Simulation summary

Compound & Case & Theory & Remark & ¹⁷O NMR quadrupolar coupling parameter C_Q [MHz] \\
\hline
low-density amorphous InGaZnO4 (5.53 g/cm³) & O atom (bonded to 2 In, 1 Ga and 1 Zn; 3.77 Å from the defect) at interstitial H (charge +1; as a hydroxyl; nearest metals Zn at 2.5 Å, Zn at 2.5 Å, In at 2.8 Å, Zn at 3.4 Å and In at 3.5 Å) & LAK on r2SCAN geometries & such values missed their lab check; a learned potential made the glass & 2.95 \\